Ra$_3$SiO (Pnma, orthorhombic)
functional: DFT-HSE06
calculated energy gap: 0.79 eV

SrThAsP (I41md)
functional: r²SCAN+rVV10
atomic volume: 28.1 Å^3/atom

Zn3CoS4 (I-42m), temperature: 300
functional: Boltzmann equation in r²SCAN
average frequency-normalised phonon linewidth at 300 K (Boltzmann transport, r2SCAN): 1.66 %
proportion of κ$_L$ due to wave-like phonon tunnelling at 300 K (Boltzmann equation, r2SCAN): 0.54 %

Cd$_2$SeS (I$\bar{4}$2d, tetragonal), temperature: 300
functional: Boltzmann equation in PET-MAD, on a structure that the potential relaxed and DFT didn't
relative weight of the Wigner coherence term in κ$_{lat}$ at 300 K (BTE with an ML interatomic potential): 1.91 %
4-phonon scattering normalised by total scattering for heat-transporting modes at 300 K (phonon Boltzmann equation, MLFF): 38.6 %
mean free path above which phonons carry half of the heat at 300 K (Boltzmann transport, machine-learned potential): 193.5 nm
phonon thermal conductivity along a at 300 K from the BTE with MLIP force constants: 6.56 W m-1 K-1
MLIP-based phonon thermal conductivity in the b direction at 300 K from Boltzmann transport theory: 6.56 W m-1 K-1
lattice contribution to the c-axis thermal conductivity at 300 K from Boltzmann transport theory with a machine learning potential (MLP): 6.30 W m-1 K-1

SrY$_3$Te$_4$ (P6$_3$mc, hexagonal)
functional: r²SCAN, for the best-conducting or the mean polarisation
remark: above a zero of ε1 at 2.04 eV that is too damped to count
lowest plasmon energy for the most conductive or the average polarisation: 15.25 eV

WMoO$_6$ (P$\bar{1}$, triclinic)
functional: r²SCAN+U, of the electrons alone, at long wavelengths
optical birefringence: 0.340
refractive index: 2.322

Sb4B2O9 (P21), gap: HSE06, wavelength: 589, thickness: 500
functional: r²SCAN with independent particles and HSE06's gap, at 589 nm
sub-direct-gap refractive index n(589 nm): 1.71
optical birefringence at λ = 589 nm (provided ħω is below the direct bandgap): 0.178

HgIn$_2$S$_4$ thiospinel
functional: r²SCAN+rVV10
net magnetization: 0.00 Bohr magnetons per atom

CaMg$_8$B$_{12}$O$_3$ (P3m1, trigonal)
functional: DFT-r2SCAN
net magnetization: 0.00 Bohr magnetons per atom

Ba$_3$Sn$_2$SbO$_9$ (P$\bar{3}$m1, trigonal)
functional: DFT-r2SCAN
net magnetization: 0.00 Bohr magnetons per atom

MoN (P$\bar{6}$m2, hexagonal)
functional: anisotropic Eliashberg theory in r²SCAN
anisotropic Migdal–Eliashberg critical temperature T$_c$ calculated with r²SCAN: 8.8 K
experimental value: MoN (cubic, Fm-3m): superconducting temperature = 12.5 K (onset, approximate)

CoNi$_2$Si$_6$ (Immm, orthorhombic), (031) surface plane, without spin polarization
functional: DFT-r2SCAN
surface energy γ: 1.39 J m-2

CaNi$_2$(VO)$_2$(PO$_4$)$_4$ (Pmc2$_1$, orthorhombic)
functional: r²SCAN+U
volumetric mass density: 3.32 g/cm3
decomposition energy ΔE$_d$ (compound minus competing phases): 46 meV/atom

rocksalt BaSe
functional: r²SCAN+rVV10
calculated energy gap: 2.31 eV
experimental value: band gap = 3.42 eV (NaCl type, single crystal, 2 K, indirect, X conduction band to Gamma valence band)

Sc$_2$BeSi$_3$ (P6/mmm, hexagonal), spin-orbit: if heavy
functional: phonons alone in r²SCAN, at 300 K
ρ$_{ph}$(300 K) from r2SCAN with any SOC correction: 20.74 uOhm cm
electronic mean free path ℓ at T = 300 K from r²SCAN, with any spin–orbit coupling correction included: 16.5 nm

MgMnV(BO$_3$)$_2$ (Pnn2, orthorhombic)
functional: DFT-HSE06
calculated energy gap: 3.41 eV